{"formula": "manganese cobalt gallium germanide Mn2Co4GaGe", "sg": "R-3m, #166", "xc": "r²SCAN", "remark": "doubtful: it includes the strain energy of another functional's geometry", "E_f [eV per atom]": -0.28}
{"formula": "GaB2N3", "sg": "Imm2, #44", "xc": "LDA", "remark": "doubtful: it includes the strain energy of another functional's geometry", "E_f [eV per atom]": -1.13}